DFT results

Ra4CaHf5O15 (R-3m, rhombohedral); r²SCAN; V/N 15 Å³/atom
InVCl3 (P63cm), (11-20) surface, slab: large; the study of adsorption in HSE06 (starting from r2SCAN+rVV10's structures); CO adsorption energy (HSE06) -0.03 eV
half-Heusler yttrium palladium bismuthide (F-43m, cubic); a learned potential, on slabs that it relaxed and DFT didn't; ⟨γ⟩_Wulff (MLIP-relaxed slabs, not DFT-relaxed) 1.282 J/m^2; fractional contribution of the dominant facet family to the Wulff surface area, using MLFF-relaxed rather than DFT-relaxed slabs 47 %; flatness of the equilibrium crystal shape from slabs relaxed with a machine-learning potential rather than DFT 1; elongation of the Wulff polyhedron based on surface slabs relaxed by a machine-learned force field instead of DFT 1; ECS sphericity from MLFF-relaxed slabs without DFT relaxation 0.95
orthorhombic barium indate, point defect Zr_In; a hydrogen-like model (on r2SCAN's band mass) (remark: a hydrogen-like estimate); donor level below the CBM (HSE06) 0.02 eV; HSE06 energy separation between the deepest defect level and the nearest band edge 0.02 eV
(110)-oriented BaPdS2 surface (Cmcm, orthorhombic); r²SCAN; ionization potential (IP) 3.5 eV
(02-21)-oriented Zr2VAl3 surface (R-3m, rhombohedral); GGA-PBEsol; work function 3.9 eV
CaSiP2 (P41212, tetragonal), point defect B_Si; the study of a defect (r2SCAN, against HSE06's band edges); defect formation energy E_f (EF at midgap, most favorable chemical potentials) 1.82 eV
ZnSc4N3 (P63/mmc, hexagonal); r²SCAN; formation energy per atom -1.7 eV/atom
(100)-oriented Mn5Ga6 surface (C2/m, monoclinic); r²SCAN; adsorption energy of intact H2O (r²SCAN) -0.42 eV
ZnCrP2O7 (P-1, triclinic); HSE (remark: the magnetic order is undecided); magnetic moment per atom 0.4 Bohr magnetons per atom
(301)-oriented Fe4Ni5 surface (I4/mmm, tetragonal); r²SCAN; work function 4.9 eV
B2 NiGa (Pm-3m, cubic); r²SCAN; incompressibility 178 GPa
RaV4O8 (C2/m, monoclinic); r2SCAN+U; incompressibility 77 GPa
TaRh (P4/mmm); r²SCAN; incompressibility 257 GPa
RbGdHgS3 (Cmcm, orthorhombic); r2SCAN+rVV10; magnetic moment per atom 0.0 Bohr magnetons per atom
Sc5Pt2Bi (I4/mcm, tetragonal); r²SCAN; V/N 22 Å³/atom
(110)-oriented 3C-silicon carbide surface, slab: large; the study of adsorption in HSE06+D4 (starting from r2SCAN's structures); ΔE_ads of O (HSE06-D4) 0.89 eV; ΔE_ads of S (HSE06-D4) -1.40 eV; HSE06-D4 adsorption energy of O relative to that of S 2.291 eV
K6BaBr8 (Fm-3m, cubic); r2SCAN+rVV10; formation energy per atom -2.1 eV/atom
PbCuAsO4 (P-1, triclinic); r2SCAN+rVV10; calculated band gap Eg 2.2 eV
Hf2BN (Cmcm, orthorhombic); GGA-PBEsol; calculated density 13.12 g cm⁻³; energy above the lowest-energy combination of other phases 41 meV/atom; N(EF) 0.26 per eV per atom
La4Bi2Te (I-42d, tetragonal); r2SCAN+rVV10; elongation ratio of the Wulff shape 1; Wulff shape flatness 1.027; area fraction of the dominant facet family in the Wulff shape 16 %; Wulff-averaged surface energy 0.95 J/m^2; energy of formation of a 5 nm nanocrystal -1.026 eV/atom; sphericity of the Wulff shape 0.98
ScHf2N3 (P-3m1), interstitial O; revTPSS; interstitial oxygen binding energy 0.27 eV; ΔV on adding one O atom 12.2 Å³; O-induced change in net cell magnetic moment (one atom added) 0.00 Bohr magnetons
(11-20)-oriented Cs3P2I9 surface (P-3m1, trigonal); r2SCAN+rVV10; surface energy 0.2 J/m^2
(210)-oriented MoAl31Bi16Sb16 surface (C2, monoclinic); r2SCAN+rVV10 (remark: may be polar); surface energy 0.7 J/m^2
(112)-oriented LaPdSb2 surface (P4/nmm, tetragonal); r²SCAN; work function 4.0 eV
CrPt2 (I4/mmm, tetragonal), NM calculation; r²SCAN; calculated density 17.53 g cm⁻³; cohesive energy (E_coh) 5.09 eV/atom; N(EF) 0.867 per eV per atom
alpha-Zr (P63/mmc), (11-22) surface; r²SCAN; work function 3.7 eV [measured: Zr (P63/mmc): work function 4.05 eV (thermionic)]
pyrochlore Lu2Ge2O7 (Fd-3m); r2SCAN+rVV10; magnetic moment per atom 0.0 Bohr magnetons per atom
Mg4ZnAl3Cr4S16 (P2/m, monoclinic); HSE (remark: the magnetic order is undecided); maximum local moment m_max 2.83 Bohr magnetons; Js 0.00 T; ferromagnetic stabilization energy relative to the lowest competing magnetic order -2 meV per magnetic atom
(21-32)-oriented NdPt3Ga2 surface (P6/mmm, hexagonal); r²SCAN; work function 4.1 eV
Y16CoSi31 (Fmm2, orthorhombic); r²SCAN; formation energy per atom -0.6 eV/atom
CeRu2OsB2 (Cmmm); r²SCAN; formation energy per atom -0.5 eV/atom